Ba3Hg3Bi4 (space group #220); r2SCAN+rVV10; magnetic moment: 0.0 μB per atom
Ag8Hg7MoSb8Se16 (space group #1); r2SCAN+rVV10 (remark: the magnetic order is undecided); magnetic moment: 0.1 μB per atom
Ca2SeI2 (space group #166); HSE06+D3; magnetic moment: 0.0 μB per atom
Ti16Sn3WO40 (space group #1); DFT (r2SCAN) (remark: the magnetic order is undecided); magnetic moment: 0.0 μB per atom
Cd8Ga7SbP8S8 (space group P1); r2SCANh; magnetic moment: 0.0 μB per atom
MgCdZn2Se4 (space group #121); hybrid DFT (HSE06); magnetic moment: 0.0 μB per atom
Ba2CuZn (space group P63/mmc); DFT (r2SCAN); magnetic moment: 0.0 μB per atom
CaFe2O4-type BaHo2O4; r2SCAN+rVV10 (remark: 4f moments left out); magnetic moment: 0.0 μB per atom